Computed values

We ran r²SCAN on Al3La4Si (#25) and found that its shear modulus is 27.0 GPa, its Young's modulus is 68.5 GPa, its Poisson ratio is 0.27, its density is 4.79 g/cm³, its hydrostatic bulk modulus is 49.0 GPa and its universal anisotropy index is 0.95.
When CoMn2P3O12 (#2) is calculated with r2SCAN+U, the shear modulus is 58.5 GPa, the Young's modulus is 155 GPa, the Poisson ratio is 0.32, the density is 3.57 g/cm³, the hydrostatic bulk modulus is 143 GPa and the universal anisotropy index is 0.37.
We ran r²SCAN on La4Ge2Te (#122) and found that its shear modulus is 27.1 GPa, its Young's modulus is 68.2 GPa, its Poisson ratio is 0.26, its density is 6.44 g/cm³, its hydrostatic bulk modulus is 47.2 GPa and its universal anisotropy index is 0.19.
We ran r²SCAN on Y3Ga4Al2 (C2/m) and found that its shear modulus is 59.5 GPa, its Young's modulus is 142 GPa, its Poisson ratio is 0.20, its density is 5.21 g/cm³, its hydrostatic bulk modulus is 74.4 GPa and its universal anisotropy index is 0.26.